{"compound": "CePdIn4", "space_group": "Cmcm", "method": "BEEF-vdW", "mean density of states in a window of roughly ±0.4 eV centred on E_F [states/eV per atom]": 1.212, "maximum spin magnetic moment on a single atom [μ_B]": 0.981}
{"compound": "Y2Ga3Al3", "space_group": "Pmmm", "system": "neutral Y vacancy, 32-atom cell", "method": "HSE06 hybrid DFT", "mean density of states in a window of roughly ±0.4 eV centred on E_F [states/eV per atom]": 0.293}
{"compound": "LaTa2Si2C", "space_group": "P4/mmm", "method": "r2SCAN meta-GGA", "mean density of states in a window of roughly ±0.4 eV centred on E_F [states/eV per atom]": 0.500}
{"compound": "Ba2Pt6GeAs", "space_group": "R-3m", "method": "DFT (PBEsol)", "mean density of states in a window of roughly ±0.4 eV centred on E_F [states/eV per atom]": 0.411}